r²SCAN predicts that an In atom (bonded to 6 O; 3.62 Å from the defect) at interstitial H (charge -1; as H on metal; nearest metals In at 1.8 Å, In at 2.0 Å, In at 2.9 Å, Zn at 3.0 Å and Zn at 3.0 Å) in a-In–Ga–Zn–O with cation ratio In:Ga:Zn = 1:1:2 (remark: not checked against measurements; a learned potential made the glass; usually not the lowest form at this charge; includes a lasting rearrangement of the glass; without the cell's charged background, about 0.2 eV higher per unit of positive charge; with the core hole its sign may differ) has an In 1s XPS binding energy shift (initial-state approximation) referenced to the mean of all In sites in the defect-free film of 0.01 eV and an initial-state In 1s core-level shift (CLS) from the same atom's binding energy in the pristine structure of 0.12 eV.
r²SCAN predicts that an In atom (bonded to 6 O; 2.61 Å from the defect) at interstitial H (charge +1; as a hydroxyl; nearest metals Zn at 2.4 Å, In at 2.6 Å, Ga at 2.6 Å, In at 2.7 Å and In at 2.8 Å) in a-In–Ga–Zn–O with cation ratio In:Ga:Zn = 10:1:1 (remark: not checked against measurements; a learned potential made the glass; without the cell's charged background, about 0.2 eV higher per unit of positive charge; with the core hole its sign may differ) has an In 1s XPS binding energy shift (initial-state approximation) referenced to the mean of all In sites in the defect-free film of 0.34 eV and an initial-state In 1s core-level shift (CLS) from the same atom's binding energy in the pristine structure of 0.16 eV.
r²SCAN predicts that an In atom (bonded to 5 O; to 6 O without the defect; 3.89 Å from the defect) at interstitial H (charge -1; as a hydroxyl; nearest metals Ga at 2.4 Å, In at 2.6 Å, In at 2.7 Å, Ga at 2.8 Å and Ga at 2.9 Å) in amorphous In-Ga mixed oxide with a molar In-to-Ga ratio of 1:1 (remark: not checked against measurements; a learned potential made the glass; the structure isn't a minimum in HSE06; metals trap two of the electrons, and in HSE06 such forms are almost never as stable as charge +1; includes a lasting rearrangement of the glass; without the cell's charged background, about 0.2 eV higher per unit of positive charge; with the core hole its sign may differ) has an In 1s XPS binding energy shift (initial-state approximation) referenced to the mean of all In sites in the defect-free film of 0.23 eV and an initial-state In 1s core-level shift (CLS) from the same atom's binding energy in the pristine structure of -0.23 eV.
r²SCAN gives an In atom (bonded to 4 O and 1 H; to 5 O without the defect; 1.97 Å from the defect) at an O vacancy holding two H (charge +2; as one H on metal and a hydroxyl; the missing O was bonded to 2 In and 1 Ga; nearest metals Ga at 1.7 Å, In at 2.0 Å, In at 2.4 Å, Ga at 3.3 Å and Zn at 3.8 Å) in a-InGaZnO$_4$ (low density, 4.75 g/cc) (remark: not checked against measurements; a learned potential made the glass; without the cell's charged background, about 0.2 eV higher per unit of positive charge; with the core hole its sign may differ) an In 1s XPS binding energy shift (initial-state approximation) referenced to the mean of all In sites in the defect-free film of 0.43 eV and an initial-state In 1s core-level shift (CLS) from the same atom's binding energy in the pristine structure of 0.71 eV.
r²SCAN gives an In atom (bonded to 6 O; to 5 O without the defect; 3.41 Å from the defect) at interstitial H (charge +1; as a hydroxyl; nearest metals Ga at 2.3 Å, Ga at 2.5 Å, Zn at 2.7 Å, Ga at 3.3 Å and In at 3.3 Å) in a-In–Ga–Zn–O with cation ratio In:Ga:Zn = 2:1:2 (remark: not checked against measurements; a learned potential made the glass; includes a lasting rearrangement of the glass; without the cell's charged background, about 0.2 eV higher per unit of positive charge; with the core hole its sign may differ) an In 1s XPS binding energy shift (initial-state approximation) referenced to the mean of all In sites in the defect-free film of 0.26 eV and an initial-state In 1s core-level shift (CLS) from the same atom's binding energy in the pristine structure of -0.04 eV.
r²SCAN gives an In atom (bonded to 6 O; 2.78 Å from the defect) at an O vacancy holding two H (charge +2; as one H on metal and a hydroxyl; the missing O was bonded to 4 In; nearest metals In at 2.1 Å, In at 2.2 Å, In at 2.3 Å, In at 2.7 Å and In at 3.6 Å) in a-In–Ga–Zn–O with cation ratio In:Ga:Zn = 4:1:1 (remark: not checked against measurements; a learned potential made the glass; includes a lasting rearrangement of the glass; without the cell's charged background, about 0.2 eV higher per unit of positive charge; with the core hole its sign may differ) an In 1s XPS binding energy shift (initial-state approximation) referenced to the mean of all In sites in the defect-free film of -0.36 eV and an initial-state In 1s core-level shift (CLS) from the same atom's binding energy in the pristine structure of 0.21 eV.
r²SCAN predicts that an In atom (bonded to 5 O; to 6 O without the defect; 3.51 Å from the defect) at an O vacancy holding two H (charge 0; as two H on metals; the missing O was bonded to 1 In, 1 Ga and 1 Zn; nearest metals Zn at 1.9 Å, Ga at 1.9 Å, In at 2.3 Å, Zn at 3.4 Å and Zn at 3.5 Å) in a-In–Ga–Zn–O with cation ratio In:Ga:Zn = 5:1:6 (remark: not checked against measurements; a learned potential made the glass; with the core hole its sign may differ) has an In 1s XPS binding energy shift (initial-state approximation) referenced to the mean of all In sites in the defect-free film of -0.12 eV and an initial-state In 1s core-level shift (CLS) from the same atom's binding energy in the pristine structure of -0.13 eV.
r²SCAN gives an In atom (bonded to 6 O; 2.88 Å from the defect) at interstitial H (charge -1; as a hydroxyl; nearest metals Zn at 2.5 Å, Zn at 2.6 Å, In at 2.7 Å, In at 2.9 Å and Zn at 2.9 Å) in amorphous In-Ga-Zn oxide (In:Ga:Zn = 2:1:3) (remark: not checked against measurements; a learned potential made the glass; it may ionize in a larger cell; metals trap two of the electrons, and in HSE06 such forms are almost never as stable as charge +1; without the cell's charged background, about 0.2 eV higher per unit of positive charge; with the core hole its sign may differ) an In 1s XPS binding energy shift (initial-state approximation) referenced to the mean of all In sites in the defect-free film of 0.25 eV and an initial-state In 1s core-level shift (CLS) from the same atom's binding energy in the pristine structure of -0.10 eV.